First-principles data

Task: estimate the r2SCAN + one-dimensional multiphonon theory with HSE06 coupling result for the complex formed by Si-site Al and a C vacancy defect in 4H-silicon carbide (hk pair with h on the C sublattice and k on the Si sublattice, net magnetic moment 1 μB when the charge is 0 and 0 μB when it is -1) (remark: the spin is unsure; from an extrapolated curve; other routes probably dominate; such values missed their lab check badly, and real capture can be far faster).
Answer: direct multiphonon capture cross-section at 300 K (hole capture at charge -1) 7.4e-22 cm²